{"compound": "restructured pre-fluorinated m-HfO2(-111) carrying F, after O-to-F exchange of 4.6 O nm⁻² at 2 F per O removed", "system": "A = 1.31 nm² per surface cell", "method": "HSE06//r²SCAN+rVV10", "remark": "a rebuilt layer, which a real surface needn't reach", "change in vacuum level on surface modification, aligned to the potential in the slab interior [eV]": -0.33}